crystal, symmetry, system, method, result, lab value
CuPt-ordered InGaP2, R3m, "(11-20) surface, 10.0 Å film", HSE06@PBE, theoretical smallest direct gap 1.998 eV, "bulk Ga0.5In0.5P (CuPt-ordered, R3m): band gap 1.85 eV (298 K, ordered alloy, smallest gap observed)"
ScSnSbTe4, -, atomically thin sheet, DFT-HSE06, theoretical band gap 1.18 eV, -